Task: estimate the r2SCAN result for Nb6WSn in Pm-3.
Answer: interband imaginary permittivity ε″ at 0.5 eV 90, interband imaginary permittivity ε″ at 0.75 eV 84, interband imaginary permittivity ε″ at 1 eV 82, interband imaginary permittivity ε″ at 1.25 eV 59, interband imaginary permittivity ε″ at 1.5 eV 44 and interband imaginary permittivity ε″ at 2 eV 27

Task: estimate the r2SCAN result for Sr2EuTaO6 in R-3.
Answer: N_V (300 K) 4.7e+20 per cm³, splitting between the top valence band and the next same-spin band 0.00 eV and E_VBM − E_VBM(opposite spin) 0.83 eV

Q: What does r2SCAN give for Zr4MnRh3 in P4/mmm?
A: The net spin moment is 0.00 μ_B/atom.

Task: estimate the r2SCAN+rVV10 result for C8H23Cl2N3V in Cc.
Answer: number of electrons in occupied 2p states per C atom 3.0, mean energy of the filled carbon 2p states measured from the valence band edge -6.03 eV, number of electrons in occupied 3p states per Cl atom 5.6 and mean energy of the filled chlorine 3p states measured from the valence band edge -3.19 eV

Q: What does r2SCAN+U+rVV10 give for Cr3TeI6Br in P3m1?
A: The in-plane (ab) hole effective mass is 1.9 m_e and the hole mass parallel to the c-axis is 1.0 m_e.

Task: estimate the r2SCAN result for Sr2Ag2TeSF2 in P4mm.
Answer: in-plane (ab) hole effective mass 0.51 m_e

Task: estimate the r2SCAN+rVV10 result for C4H10CuN2O4 in C2/m.
Answer: number of electrons in occupied 2p states per N atom 4.3, mean energy of the filled nitrogen 2p states measured from the valence band edge -6.08 eV, number of electrons in occupied 1s states per H atom 0.5, mean energy of the filled hydrogen 1s states measured from the valence band edge -6.47 eV, number of electrons in occupied 3d states per Cu atom 9.3 and mean energy of the filled copper 3d states measured from the valence band edge -2.02 eV

Q: What does r2SCAN give for CaCo2CP in Cmcm?
A: The C44 is 70.2 GPa, the C55 is 96.5 GPa and the C66 is 92.3 GPa.

Q: What does r2SCAN give for Y3RuAl3Si2 in P-62m?
A: The ε′(633 nm) is 10 and the imaginary part of the relative permittivity at 633 nm is 17.

Task: estimate the r2SCAN result for Ca5Rh2Ag2 in Cmce.
Answer: density of electronic states at ε_F 0.47 per eV per atom

Task: estimate the r2SCAN result for Ba4LaZr3O12 in Im-3m.
Answer: small-sphere absorption in water over the 400–700 nm range 0.67 μm²/μm³ and small-sphere absorption in water over the 700–1350 nm range 4.5 μm²/μm³

Q: What does r2SCAN+rVV10 give for CsAg5Cl8 in P-1?
A: The net spin moment is 0.00 μ_B/atom.

Q: What does r2SCAN+rVV10 give for Cs2TlYCl6 in P2_1/c?
A: The average Bader volume of Cs is 39.5 Å³, the average Bader volume of Tl is 30.9 Å³, the average Bader volume of Y is 13.8 Å³ and the average Bader volume of Cl is 35.8 Å³.

Task: estimate the r2SCAN+U result for In2GaNpCl6 in R3.
Answer: principal component of the electric field gradient at the gallium site 0.87 ×10²¹ V/m², electric field gradient asymmetry η at the gallium nucleus 0.00, magnitude of C_Q(Ga) 3.58 MHz and highest Ga NQR frequency 1.79 MHz

Task: estimate the r2SCAN result for Yb2Pd2Cd in P4/mbm.
Answer: G 28.6 GPa, Young's modulus 75.8 GPa, lateral contraction ratio ν 0.33, calculated density 10.3 g/cm^3, modulus of hydrostatic compression 73.2 GPa and A^U 0.61

Task: estimate the r2SCAN result for Ba3Sc2NpO9 in P-3m1.
Answer: first-neighbor distance r(Sc–O) 2.04 angstrom, first-neighbor distance r(Np–O) 2.06 angstrom and first-neighbor distance r(Ba–O) 2.88 angstrom

Task: estimate the r2SCAN result for La2FeIr2 in Immm.
Answer: cell volume per atom 21.9 Å3/atom

Q: What does r2SCAN give for Sr3PuO6 in R-3?
A: The first-neighbor distance r(Pu–O) is 2.07 angstrom and the first-neighbor distance r(Sr–O) is 2.46 angstrom.

Q: What does r2SCAN give for MnAg2Au6 in C2/m?
A: The distance between nearest gold atoms is 2.85 angstrom, the first-neighbor distance r(Mn–Au) is 2.86 angstrom and the distance between nearest silver atoms is 2.89 angstrom.

Q: What does r2SCAN+U give for CuMg6CoO8 in P4/mmm?
A: The principal component of the electric field gradient at the copper site is 3.92 ×10²¹ V/m², the electric field gradient asymmetry η at the copper nucleus is 0.02, the magnitude of C_Q(Cu) is 20.9 MHz, the highest Cu NQR frequency is 10.4 MHz, the principal component of the electric field gradient at the cobalt site is 10.4 ×10²¹ V/m² and the electric field gradient asymmetry η at the cobalt nucleus is 0.08.

Experiment gives Sr2MnWO6 (Fm-3m) a density of 6.59 g/cm³ (cubic, (NH4)3FeF6 type, calculated from lattice constant).
Q: What does r2SCAN+U give for cubic double perovskite Sr2MnWO6 in Fm-3m?
A: The E_hull is 28 meV atom⁻¹ and the calculated density is 6.48 g/cm^3.

Q: What does r2SCAN give for Sc2MgAg in P4/mmm?
A: The C11 is 138 GPa, the C12 is 9.6 GPa, the C13 is 52.1 GPa, the C33 is 104 GPa, the C44 is 60.1 GPa and the C66 is 28.5 GPa.

Task: estimate the r2SCAN result for Sr2Pd4BiSb3 in P-4m2.
Answer: plasma energy ħω_p 3.77 eV, square root of the mean-square Fermi velocity 5.88 ×10⁵ m/s, ρλ 21.6 ×10⁻¹⁶ Ω m², ω_p,min 2.50 eV, maximum Drude plasma frequency 4.27 eV and resistivity × MFP along the best axis 17.2 ×10⁻¹⁶ Ω m²

Q: What does r2SCAN give for FrNa4Hg3F12 in Im-3?
A: The calculated energy gap for the semiconducting spin direction is 3.09 eV.